DFT results

r2SCAN meta-GGA predicts that SmNiGe3 (Cmmm) has a resistivity temperature coefficient α at 300 K of 0.35 % per K, a specific electrical resistance at 77 K of 5.4 μΩ·cm, an electrical resistivity ρ at 300 K of a 8 nm wire oriented along the most favourable of the three axes of 38 μΩ·cm, a current-weighted carrier mean free path ℓ (300 K) of 8.0 nm, a Drude relaxation time at 300 K of 10 fs and a Wiedemann–Franz estimate of κe at T = 300 K of 25 W/(m K). r2SCAN meta-GGA gives TaSiAs (No. 129) a resistivity temperature coefficient α at 300 K of 0.38 % per K, a specific electrical resistance at 77 K of 5.9 μΩ·cm, a current-weighted carrier mean free path ℓ (300 K) of 8.3 nm, a Drude relaxation time at 300 K of 15 fs, a Wiedemann–Franz estimate of κe at T = 300 K of 17 W/(m K) and a Drude plasma energy of 2.8 eV. r2SCAN meta-GGA gives Zr5Sn3N (P63/mcm) a resistivity temperature coefficient α at 300 K of 0.37 % per K, a specific electrical resistance at 77 K of 13 μΩ·cm, an electrical resistivity ρ at 300 K of a 8 nm wire oriented along the most favourable of the three axes of 63 μΩ·cm, a current-weighted carrier mean free path ℓ (300 K) of 3.7 nm, a Drude relaxation time at 300 K of 9.8 fs and a Wiedemann–Franz estimate of κe at T = 300 K of 9.2 W/(m K). r2SCAN meta-GGA predicts that 211 MAX phase Nb2AlC has a resistivity temperature coefficient α at 300 K of 0.42 % per K, a specific electrical resistance at 77 K of 1.6 μΩ·cm, an electrical resistivity ρ at 300 K of a 8 nm wire oriented along the most favourable of the three axes of 21 μΩ·cm, a current-weighted carrier mean free path ℓ (300 K) of 8.8 nm, a Drude relaxation time at 300 K of 13 fs and a Wiedemann–Franz estimate of κe at T = 300 K of 45 W/(m K). r2SCAN meta-GGA predicts that SrNi2P4 (Fddd) has a resistivity temperature coefficient α at 300 K of 0.39 % per K, a specific electrical resistance at 77 K of 5.6 μΩ·cm, an electrical resistivity ρ at 300 K of a 8 nm wire oriented along the most favourable of the three axes of 55 μΩ·cm, a current-weighted carrier mean free path ℓ (300 K) of 6.6 nm, a Drude relaxation time at 300 K of 14 fs and a Wiedemann–Franz estimate of κe at T = 300 K of 17 W/(m K). r2SCAN meta-GGA gives Ca2PdGe3 (No. 191) a resistivity temperature coefficient α at 300 K of 0.36 % per K, a specific electrical resistance at 77 K of 5.4 μΩ·cm, an electrical resistivity ρ at 300 K of a 8 nm wire oriented along the most favourable of the three axes of 39 μΩ·cm, a current-weighted carrier mean free path ℓ (300 K) of 12 nm, a Drude relaxation time at 300 K of 14 fs and a Wiedemann–Franz estimate of κe at T = 300 K of 24 W/(m K). r2SCAN meta-GGA predicts that Nb3Au2 (No. 139) has a resistivity temperature coefficient α at 300 K of 0.36 % per K, a specific electrical resistance at 77 K of 4.4 μΩ·cm, an electrical resistivity ρ at 300 K of a 8 nm wire oriented along the most favourable of the three axes of 38 μΩ·cm, a current-weighted carrier mean free path ℓ (300 K) of 5.1 nm, a Drude relaxation time at 300 K of 9.3 fs and a Wiedemann–Franz estimate of κe at T = 300 K of 26 W/(m K). r2SCAN meta-GGA gives CaZn4 (I4/mmm) a resistivity temperature coefficient α at 300 K of 0.35 % per K, a specific electrical resistance at 77 K of 2.4 μΩ·cm, an electrical resistivity ρ at 300 K of a 8 nm wire oriented along the most favourable of the three axes of 21 μΩ·cm, a current-weighted carrier mean free path ℓ (300 K) of 7.5 nm, a Drude relaxation time at 300 K of 7.3 fs and a Wiedemann–Franz estimate of κe at T = 300 K of 60 W/(m K). r2SCAN meta-GGA gives La4Pd12Cu (Im-3m) a resistivity temperature coefficient α at 300 K of 0.34 % per K, a specific electrical resistance at 77 K of 2.2 μΩ·cm, an electrical resistivity ρ at 300 K of a 8 nm wire oriented along the most favourable of the three axes of 33 μΩ·cm, a current-weighted carrier mean free path ℓ (300 K) of 27 nm, a Drude relaxation time at 300 K of 34 fs and a Wiedemann–Franz estimate of κe at T = 300 K of 70 W/(m K). r2SCAN meta-GGA gives HfZrC2 (No. 166) a resistivity temperature coefficient α at 300 K of 0.51 % per K, a specific electrical resistance at 77 K of 0.95 μΩ·cm, an electrical resistivity ρ at 300 K of a 8 nm wire oriented along the most favourable of the three axes of 53 μΩ·cm, a current-weighted carrier mean free path ℓ (300 K) of 22 nm, a Drude relaxation time at 300 K of 27 fs and a Wiedemann–Franz estimate of κe at T = 300 K of 47 W/(m K). r2SCAN meta-GGA gives hafnium tritelluride (HfTe3) (No. 11) a resistivity temperature coefficient α at 300 K of 0.34 % per K, a specific electrical resistance at 77 K of 25 μΩ·cm, an electrical resistivity ρ at 300 K of a 8 nm wire oriented along the most favourable of the three axes of 65 μΩ·cm, a current-weighted carrier mean free path ℓ (300 K) of 3.4 nm, a Drude relaxation time at 300 K of 4.8 fs and a Wiedemann–Franz estimate of κe at T = 300 K of 6.1 W/(m K). r2SCAN meta-GGA predicts that La2Ir2Cu (No. 71) has a resistivity temperature coefficient α at 300 K of 0.34 % per K, a specific electrical resistance at 77 K of 9.5 μΩ·cm, an electrical resistivity ρ at 300 K of a 8 nm wire oriented along the most favourable of the three axes of 40 μΩ·cm, a current-weighted carrier mean free path ℓ (300 K) of 4.2 nm, a Drude relaxation time at 300 K of 7.0 fs and a Wiedemann–Franz estimate of κe at T = 300 K of 17 W/(m K). r2SCAN meta-GGA predicts that Ge5Te6 (R-3m) has a resistivity temperature coefficient α at 300 K of 0.34 % per K, a specific electrical resistance at 77 K of 23 μΩ·cm, an electrical resistivity ρ at 300 K of a 8 nm wire oriented along the most favourable of the three axes of 110 μΩ·cm, a current-weighted carrier mean free path ℓ (300 K) of 2.8 nm, a Drude relaxation time at 300 K of 4.8 fs and a Wiedemann–Franz estimate of κe at T = 300 K of 6.9 W/(m K). r2SCAN meta-GGA predicts that Au4Al3 (No. 139) has a resistivity temperature coefficient α at 300 K of 0.35 % per K, a specific electrical resistance at 77 K of 3.9 μΩ·cm, an electrical resistivity ρ at 300 K of a 8 nm wire oriented along the most favourable of the three axes of 35 μΩ·cm, a current-weighted carrier mean free path ℓ (300 K) of 14 nm, a Drude relaxation time at 300 K of 12 fs and a Wiedemann–Franz estimate of κe at T = 300 K of 40 W/(m K). r2SCAN meta-GGA predicts that calcium diantimonide (CaSb2) (No. 11) has a resistivity temperature coefficient α at 300 K of 0.34 % per K, a specific electrical resistance at 77 K of 37 μΩ·cm, an electrical resistivity ρ at 300 K of a 8 nm wire oriented along the most favourable of the three axes of 180 μΩ·cm, a current-weighted carrier mean free path ℓ (300 K) of 5.1 nm, a Drude relaxation time at 300 K of 7.5 fs and a Wiedemann–Franz estimate of κe at T = 300 K of 4.4 W/(m K). r2SCAN meta-GGA predicts that Sc4InS2 (Cmcm) has a resistivity temperature coefficient α at 300 K of 0.37 % per K, a specific electrical resistance at 77 K of 9.6 μΩ·cm, an electrical resistivity ρ at 300 K of a 8 nm wire oriented along the most favourable of the three axes of 53 μΩ·cm, a current-weighted carrier mean free path ℓ (300 K) of 3.5 nm, a Drude relaxation time at 300 K of 10 fs and a Wiedemann–Franz estimate of κe at T = 300 K of 12 W/(m K). r2SCAN meta-GGA predicts that Mg4In2N (I41/amd) has a resistivity temperature coefficient α at 300 K of 0.38 % per K, a specific electrical resistance at 77 K of 1.7 μΩ·cm, an electrical resistivity ρ at 300 K of a 8 nm wire oriented along the most favourable of the three axes of 27 μΩ·cm, a current-weighted carrier mean free path ℓ (300 K) of 28 nm, a Drude relaxation time at 300 K of 30 fs and a Wiedemann–Franz estimate of κe at T = 300 K of 63 W/(m K). r2SCAN meta-GGA gives ScCoC2 (No. 129) a resistivity temperature coefficient α at 300 K of 0.49 % per K, a specific electrical resistance at 77 K of 0.68 μΩ·cm, an electrical resistivity ρ at 300 K of a 8 nm wire oriented along the most favourable of the three axes of 28 μΩ·cm, a current-weighted carrier mean free path ℓ (300 K) of 30 nm, a Drude relaxation time at 300 K of 54 fs and a Wiedemann–Franz estimate of κe at T = 300 K of 64 W/(m K). r2SCAN meta-GGA gives Ta8Rh (No. 139) a resistivity temperature coefficient α at 300 K of 0.35 % per K, a specific electrical resistance at 77 K of 4.2 μΩ·cm, an electrical resistivity ρ at 300 K of a 8 nm wire oriented along the most favourable of the three axes of 20 μΩ·cm, a current-weighted carrier mean free path ℓ (300 K) of 4.7 nm, a Drude relaxation time at 300 K of 7.8 fs and a Wiedemann–Franz estimate of κe at T = 300 K of 31 W/(m K). PBEsol + spin-orbit coupling gives Y2PdPt3Al2 (P3m1) a resistivity temperature coefficient α at 300 K of 0.36 % per K, a specific electrical resistance at 77 K of 3.8 μΩ·cm, an electrical resistivity ρ at 300 K of a 8 nm wire oriented along the most favourable of the three axes of 32 μΩ·cm, a current-weighted carrier mean free path ℓ (300 K) of 7.7 nm, a Drude relaxation time at 300 K of 12 fs and a Wiedemann–Franz estimate of κe at T = 300 K of 33 W/(m K). PBEsol + spin-orbit coupling predicts that Hf2GaC (No. 194) has a resistivity temperature coefficient α at 300 K of 0.37 % per K, a specific electrical resistance at 77 K of 3.0 μΩ·cm, an electrical resistivity ρ at 300 K of a 8 nm wire oriented along the most favourable of the three axes of 23 μΩ·cm, a current-weighted carrier mean free path ℓ (300 K) of 11 nm, a Drude relaxation time at 300 K of 17 fs and a Wiedemann–Franz estimate of κe at T = 300 K of 41 W/(m K). r2SCAN meta-GGA predicts that Ni2Ga3 (No. 164) has a resistivity temperature coefficient α at 300 K of 0.37 % per K, a specific electrical resistance at 77 K of 0.95 μΩ·cm, an electrical resistivity ρ at 300 K of a 8 nm wire oriented along the most favourable of the three axes of 19 μΩ·cm, a current-weighted carrier mean free path ℓ (300 K) of 21 nm, a Drude relaxation time at 300 K of 23 fs and a Wiedemann–Franz estimate of κe at T = 300 K of 110 W/(m K). PBEsol + spin-orbit coupling predicts that B19 WIr has a resistivity temperature coefficient α at 300 K of 0.36 % per K, a specific electrical resistance at 77 K of 1.9 μΩ·cm, an electrical resistivity ρ at 300 K of a 8 nm wire oriented along the most favourable of the three axes of 18 μΩ·cm, a current-weighted carrier mean free path ℓ (300 K) of 7.6 nm, a Drude relaxation time at 300 K of 11 fs and a Wiedemann–Franz estimate of κe at T = 300 K of 58 W/(m K). r2SCAN meta-GGA predicts that Pd5InSe (No. 123) has a resistivity temperature coefficient α at 300 K of 0.35 % per K, a specific electrical resistance at 77 K of 5.9 μΩ·cm, an electrical resistivity ρ at 300 K of a 8 nm wire oriented along the most favourable of the three axes of 42 μΩ·cm, a current-weighted carrier mean free path ℓ (300 K) of 7.5 nm, a Drude relaxation time at 300 K of 13 fs and a Wiedemann–Franz estimate of κe at T = 300 K of 23 W/(m K).